Computed values

vacant O site near the boundary between non-crystalline Al₂O₃ and non-crystalline In₃GaZn₂O₈, a-In₃GaZn₂O₈ side, 4.2 Å from interface 2, site with 3 In nearest neighbors by DFT-r2SCAN (remark: one site in one model; one charge is only metastable; the glass itself may hold the carrier; the defect moves or rebonds away from this site; not converged with the cell's size; a lower structure may be missing; the same calculation in HSE06 missed its lab check) -> E(+2/0) − EV, with EV of amorphous In₃GaZn₂O₈ 1.88 eV
vacant O site near the boundary between non-crystalline HfO₂ and non-crystalline In₃GaZn₂O₈, 0.5 Å into the a-In₃GaZn₂O₈ from interface 1 by TASK (remark: one site in one model; the glass itself may hold the carrier; a lower structure may be missing; the same calculation in HSE06 missed its lab check) -> E(+2/0) − EV, with EV of amorphous In₃GaZn₂O₈ 0.96 eV